With r2SCAN+rVV10, we obtain for HfI4 adsorbed on bare Mo(110) (1.12 nm² cell) a minimum interatomic distance between Hf of the adsorbed molecule and Mo of the substrate surface of 2.73 Å, a minimum interatomic distance between I of the adsorbed molecule and Mo of the substrate surface of 2.81 Å, a max. Δd/d<sub>0</sub> of the molecule's Hf-I bonds on adsorption of 19 % and a net Bader charge on the adsorbed molecule of -0.82 e.